First-principles data

Calculations on C4Br4S3 in P-1 (biaxially strained by +0.75% in the (010) plane) with rVV10 yield a computed smallest direct gap of 1.120 eV. With LDA, we obtain for LaB6 in Pm-3m a density of states within about 0.2 eV of the Fermi level of 0.125 states/eV per atom. With r2SCAN, we obtain for NiCo2Fe5 in I4/mmm (biaxially strained by -1% in the (001) plane) a strain normal to the (001) plane of 1.126 %. Calculations on CoPt2W in Cmcm with HSE06 yield a net magnetic moment of 0.7 μB/atom. Calculations on Zn4S3Te in Pm with CAM-B3LYP yield a computed smallest direct gap of 4.575 eV. With PBEsol, we obtain for Sc4TeSe5 in C2 (+2.4% uniaxial strain along [100]) a hole mass (harmonic mean over directions) of 0.303 m_e, an energy relative to the unstrained cell of 2.749 meV/atom and a uniaxial stress, positive in tension of 1.534 GPa. With rVV10, we obtain for C6N6O3 in P21 (+1.5% biaxial strain in the (001) plane) a volume of 13 Å³/atom. With r2SCAN, we obtain for WV2SiGe5 in P1 (ε_[010] = -2.4%, uniaxial) a longest distance from V to its first shell of neighbours of 2.812 Å and a mean transverse strain of 0.453 %. Calculations on ScSiO in R-3m with r2SCAN yield a mean electron effective mass of 0.78 m_e. Calculations on AuSr2LiO4 in P4/mmm with WC yield a hole mass (harmonic mean over directions) of 1.290 m_e. Calculations on NbF4 in I4/mmm (+1% biaxial strain in the (001) plane) with LDA yield a density of states within about 0.2 eV of the Fermi level of 0.650 states/eV per atom, an energy relative to the unstrained cell of 2.925 meV/atom and a mean in-plane stress, positive in tension of 3.725 GPa. With r2SCAN, we obtain for Mn4Se3S in P-43m (remark: not the ground state) a Poisson's ratio (Hill average) of 0.382, a longitudinal speed of sound in a polycrystal of 4.405 km/s, a transverse speed of sound in a polycrystal of 1.928 km/s and an elastic Debye temperature of 221.2 K. Calculations on Ge2Bi2Te5 in P1 (P1 order with 44% unlike pairs) with r2SCAN yield a volume of 33 Å³/atom. With PBEsol, we obtain for Co3Ba2Sb2O2 in I4/mmm (remark: doubtful) a largest spin moment on one atom of 1.711 μB. With PBEsol, we obtain for Co6WTa in Pmm2 (biaxially strained by -2% in the (001) plane) a density of states within about 0.2 eV of the Fermi level of 0.964 states/eV per atom, a spin polarisation near the Fermi level of -4.21 %, a largest spin moment on one atom of 0.556 μB, an energy relative to the unstrained cell of 14.72 meV/atom and a mean in-plane stress, positive in tension of -10.37 GPa. With LDA, we obtain for YSc2Ge4 in Immm a density of states within about 0.2 eV of the Fermi level of 0.405 states/eV per atom. Calculations on ZnCu2Sc in Pm-3m with PET-OMAD-S (machine-learned potential) yield a shear modulus (Hill average) of 36.76 GPa, a Young's modulus (Hill average) of 98.68 GPa, a highest zone-centre vibration of the computed cell of 272.1 cm⁻¹, an energy relative to the Fm-3m order of 67.06 meV/atom, a Poisson's ratio (Hill average) of 0.342 and a longitudinal speed of sound in a polycrystal of 4.722 km/s. With r2SCAN, we obtain for BaNiO3-type TiBaSe3 (uniaxial [0001] strain of +2%, laterally clamped) a mean distance to the nearest neighbour of 2.762 Å, a shortest distance from Ba to its first shell of neighbours of 3.542 Å and a longest distance from Ba to its first shell of neighbours of 3.700 Å. With rev-vdW-DF2, we obtain for Sn3STe5 in P3m1 a density of 6.431 g/cm³, a mean distance to the nearest neighbour of 2.987 Å, a lattice constant a of 4.257 Å, a lattice constant c of 16.89 Å and a mean distance from the Sn site to its first shell of neighbours of 2.997 Å. With HSE06, we obtain for BaSiF6 in R-3 a computed smallest direct gap of 9.984 eV and a median energy of the optical transitions of 19.44 eV. Calculations on ULiO3 in R-3c with r2SCANh yield a net magnetic moment of 0.2 μB/atom. Calculations on Ta2HgO6 in P4_2/mnm (biaxially strained by +1.5% in the (001) plane) with SevenNet-l3i5 (machine-learned potential) yield a volume of 13 Å³/atom. Calculations on GaAs5Se6Te3 in P3m1 (biaxially strained by +1.5% in the (0001) plane) with r2SCAN+D3(BJ) yield a volume of 25 Å³/atom. With SevenNet-0 (machine-learned potential), we obtain for Au4Cu5Ta in C2/m (remark: without LO-TO splitting) a highest zone-center phonon frequency of 205 cm-1.